Simulation summary

Formula, Case, Theory, Remark, Internal electric field along the film normal (positive along the polarization) [MV/cm]
a shorted capacitor of polar (Pca21) Hf0.5Zr0.5O2 (111) between Ir(111) electrodes, "6 cation planes thick, ordered alloy, fcc Ir strained to fit the film, abrupt single-domain model, polarization counted from cubic fluorite, with 1/2 H added for each outermost cation at its top interface, polarized toward the top interface", PBEsol on r²SCAN+rVV10 geometries, not checked against measurements, -0.6